compound & space group & system & method & remark & result \\
\hline
monoclinic HfO2 & P21/c & F incorporated on the O sublattice complexed with Lu incorporated on the Hf sublattice, most stable configuration of each charge state & DD-r²SCAN & the supercell may bias an open shell's anisotropy; not checked against measurements & linear strain dependence of the formation energy under in-plane biaxial tension on (001), defect charge +1, Fermi level pinned at the valence band edge -86 meV/%; ∂E_form/∂ε for [100] uniaxial loading with free lateral relaxation, tensile strain positive, charge +1, Fermi energy at the VBM -10 meV/% \\
HfSiO4 & I41/amd & antisite Si on the Hf sublattice complexed with a vacant O site, most stable configuration of each charge state & DFT-r2SCAN & the supercell may bias an open shell's anisotropy; not checked against measurements & linear strain dependence of the formation energy under in-plane biaxial tension on (001), defect charge -1, Fermi level pinned at the valence band edge 39 meV/%; rate of change of the formation energy with uniaxial-stress tensile strain along [100], q = -1, Fermi energy at the valence band edge, lowest value over orientations -12 meV/%; upper limit over orientations of the formation energy vs. tensile strain slope, uniaxial stress along [100], charge -1, Fermi energy at the valence band edge 49 meV/% \\
beta-Ga2O3 & C2/m & Ca on Ga's site next to Cl on O's site, in its lowest form at each charge & DFT-HSE06 & the supercell may bias an open shell's anisotropy; not checked against measurements & linear strain dependence of the formation energy under in-plane biaxial tension on (001), defect charge +2, Fermi level pinned at the valence band edge -353 meV/%; ∂E_form/∂ε for [100] uniaxial loading with free lateral relaxation, tensile strain positive, charge +2, Fermi energy at the VBM -71 meV/% \\